{"formula": "gaseous Fe(OH)", "case": "name: hydroxoiron", "xc": "r2SCAN-D4//ωB97X-D3(BJ)", "remark": "the quartet is spin-contaminated, so the true gap may differ much; a ground state's spin is unsure", "electronic energy of the quartet relative to the sextet [eV]": 0.20}